1. manganese at the coincidence-lattice interface between the (111) face of Cu and the (110) face of W, one solute per 1.11 nm² of interface, lattice-matched at 10:8 surface cells with a 5.3° twist, mismatch strain of -0.3% and -2.3% taken up by W: RPBE (remark: the same calculation in r2SCAN missed its lab check; an idealized interface, with no sites tried inside the W; the conductor would break within itself first) Rice-Wang strengthening energy per solute atom (positive = strengthening, negative = embrittling), solute remaining on the W surface 0.18 eV
2. O(2×2)/Ru(0001) surface with hcp-site O at 1/4 ML coverage, C atom (bonded to H and 2 C; one of 5 alike) of intact adsorbed aniline, θ = 0.99 nm⁻²: r2SCAN ΔSCF on r2SCAN+rVV10 geometries (remark: not checked against measurements) shift in carbon 1s binding energy, after addition of the substrate's work function before adsorption, from that of carbon bonded to H and 2 C in aniline vapour (1.39 and 1.39 Å from its non-hydrogen neighbours) -0.53 eV, initial-state part of the C 1s shift (relative to C bonded to H and 2 C in gaseous aniline, 1.39 and 1.39 Å from its heavy neighbours, after adding the adsorbate-free surface's work function) 1.32 eV, final-state (screening) part of the C 1s shift (relative to C bonded to H and 2 C in gaseous aniline, 1.39 and 1.39 Å from its heavy neighbours, after adding the adsorbate-free surface's work function) -1.85 eV